Calculated properties

Task: estimate the HSE12 result for MgZn4Se2Te3 [R3m] (remark: without LO-TO splitting).
Answer: maximum zone-center phonon frequency (no LO-TO splitting) 305 cm^-1

Task: estimate the GGA-PBEsol result for CMoNNb [P-6m2] (remark: without LO-TO splitting).
Answer: maximum zone-center phonon frequency (no LO-TO splitting) 663 cm^-1

Task: estimate the PET-OMat-S (machine-learned potential) result for TaRu5Al4 [P4/mmm] (remark: without LO-TO splitting).
Answer: maximum zone-center phonon frequency (no LO-TO splitting) 344 cm^-1

Task: estimate the GGA-PBEsol result for BaGa2Mg4Sn [P4/mmm] (remark: without LO-TO splitting).
Answer: maximum zone-center phonon frequency (no LO-TO splitting) 243 cm^-1

Q: What does GGA-PBEsol give for hexagonal Al4C4Si (uniaxial strain ε = +3% along [1-100]) (remark: without LO-TO splitting)?
A: The maximum zone-center phonon frequency (no LO-TO splitting) is 891 cm^-1.

Task: estimate the SOGGA result for FeIn2RuSc2 [Amm2] ([100] axis strained by +3.6%, remaining dimensions unchanged) (remark: without LO-TO splitting).
Answer: maximum zone-center phonon frequency (no LO-TO splitting) 274 cm^-1

Task: estimate the HISS result for ramsdellite-type titanium dioxide (pressure: 5 GPa) (remark: without LO-TO splitting).
Answer: maximum zone-center phonon frequency (no LO-TO splitting) 937 cm^-1
In experiments on TiO2 (rutile, P42/mnm) at ambient pressure, the highest zone-centre phonon is 826 cm⁻¹ (Raman-active B2g mode).

Task: estimate the HSE result for BaAg2Si2 [I4/mmm] (remark: without LO-TO splitting).
Answer: maximum zone-center phonon frequency (no LO-TO splitting) 377 cm^-1

Task: estimate the GGA-PBEsol result for ordered Sn0.5Ge0.5 [P-3m1] (pressure: 1 GPa) (remark: without LO-TO splitting).
Answer: maximum zone-center phonon frequency (no LO-TO splitting) 234 cm^-1

Q: What does PBEsol+D4 give for Al2As3In2P [P-4m2] ((110) biaxial strain, ε = +1%) (remark: without LO-TO splitting)?
A: The maximum zone-center phonon frequency (no LO-TO splitting) is 371 cm^-1.

Q: What does SevenNet-l3i5 (machine-learned potential) give for Mg3Nb2 [R-3m] (remark: without LO-TO splitting)?
A: The maximum zone-center phonon frequency (no LO-TO splitting) is 228 cm^-1.

Task: estimate the EAM (force field) result for Ni5Ta [Cmmm] ((001) biaxial strain, ε = -2.25%) (remark: without LO-TO splitting).
Answer: maximum zone-center phonon frequency (no LO-TO splitting) 307 cm^-1

Q: What does r²SCAN give for Cd5S4Te [I-4m2] (remark: without LO-TO splitting)?
A: The maximum zone-center phonon frequency (no LO-TO splitting) is 276 cm^-1.

Q: What does GGA-PBEsol give for L12 zirconium trialuminide (pressure: 3 GPa) (remark: without LO-TO splitting)?
A: The maximum zone-center phonon frequency (no LO-TO splitting) is 344 cm^-1.

Task: estimate the GGA-PBEsol result for Ca8LiPd3 [P422] (remark: without LO-TO splitting).
Answer: maximum zone-center phonon frequency (no LO-TO splitting) 308 cm^-1

Q: What does DFT-LDA give for BaCuAlSi2 [I-4m2] (-0.8% uniaxial strain along [001]) (remark: without LO-TO splitting)?
A: The maximum zone-center phonon frequency (no LO-TO splitting) is 378 cm^-1.

Q: What does GGA-PBEsol give for CaLaPd2Sb2 [P-3m1] (fixed BaLaPd2Sb2 cell) (remark: without LO-TO splitting)?
A: The maximum zone-center phonon frequency (no LO-TO splitting) is 188 cm^-1.

Q: What does MACE-MPA-0 (machine-learned potential) give for AsBIn3P3 [Cm] (remark: without LO-TO splitting)?
A: The maximum zone-center phonon frequency (no LO-TO splitting) is 524 cm^-1.

Task: estimate the GGA-PBEsol result for LiSnZn [F-43m] (remark: without LO-TO splitting).
Answer: maximum zone-center phonon frequency (no LO-TO splitting) 409 cm^-1

Task: estimate the r²SCAN result for C3GePb3Sn [Amm2] (remark: without LO-TO splitting).
Answer: maximum zone-center phonon frequency (no LO-TO splitting) 479 cm^-1

Q: What does optPBE-vdW give for C3S2 [Cmce] (remark: without LO-TO splitting)?
A: The maximum zone-center phonon frequency (no LO-TO splitting) is 2138 cm^-1.

Task: estimate the HSE result for Fe2P2Y [I4/mmm] (fixed YRu2P2 cell) (remark: without LO-TO splitting).
Answer: maximum zone-center phonon frequency (no LO-TO splitting) 341 cm^-1

Q: What does GGA-PBEsol give for BNbO4 [I41/amd] (remark: without LO-TO splitting)?
A: The maximum zone-center phonon frequency (no LO-TO splitting) is 976 cm^-1.

Task: estimate the MACE-MPA-0 (machine-learned potential) result for LaMgNi2P2 [P-3m1] ((11-20) biaxial strain, ε = -0.5%) (remark: without LO-TO splitting).
Answer: maximum zone-center phonon frequency (no LO-TO splitting) 302 cm^-1